Computed values

The (010) surface of Ga4AlAs5 (space group Cm) (8.2 Å film) was studied in DFT-PBE, where its E_vac − E_VBM equals 5.06 eV. A sheet of WMoSe4 (space group C2/m) (2 layers) was studied in DFT-PBEsol, where its E_vac − E_VBM equals 5.10 eV. The (111) surface of cubic Ag2O (space group Pn-3m, #224) (5.4 Å film) was studied in PBE+D3(BJ), where its E_vac − E_VBM equals 5.31 eV. Within DFT-PBEsol, the (010) surface of CdTaVO6 (space group Cm, #8) (3.7 Å film) is found to have an E_vac − E_VBM of 7.52 eV. A sheet of BiSbTe3 (space group C2/m) (1 layer) was studied in PBE+D3(BJ), where its E_vac − E_VBM equals 5.11 eV. Within DFT-PBE, In_Sb⁰ (site 1 of 2) in a sheet of ScInSb2Te6 (20-atom cell) (remark: doubtful) is found to have an E_vac − E_VBM of 5.00 eV. The (010) surface of SnPbSTe (space group Cm) (4.4 Å film) was studied in DFT-r2SCAN, where its E_vac − E_VBM equals 4.89 eV. Within DFT-PBEsol, the (11-20) surface of Al2AsBi (space group P3m1, #156) (6.4 Å film) is found to have an E_vac − E_VBM of 4.74 eV. The (110) surface of cubic AlP (3.9 Å film) was studied in HSE06@PBE, where its E_vac − E_VBM equals 6.54 eV. The (110) surface of cubic Li2S (6.1 Å film) was studied in DFT-r2SCAN, where its E_vac − E_VBM equals 5.54 eV. Within DFT-PBE, the (11-20) surface of ZnSiP2 (space group P3m1, #156) (9.5 Å film) is found to have an E_vac − E_VBM of 4.93 eV. The (100) surface of YVO4 (space group I41/amd, #141) (10.7 Å film) was studied in optB86b-vdW, where its E_vac − E_VBM equals 7.44 eV. Within WC, the (001) surface of ZnBi2O6 (space group P42/mnm, #136) (5.0 Å film) is found to have an E_vac − E_VBM of 6.43 eV. Within PBE+D3(BJ), the (11-20) surface of In2GaSbAs2 (space group P3m1, #156) (6.6 Å film) is found to have an E_vac − E_VBM of 4.79 eV. A (11-20) film of Cs2O (about 8 Å thick, with K for the outermost Cs) was studied in DFT-PBE, where its E_vac − E_VBM equals 1.87 eV. A sheet of CdTiCl6 was studied in DFT (LDA), where its E_vac − E_VBM equals 7.95 eV.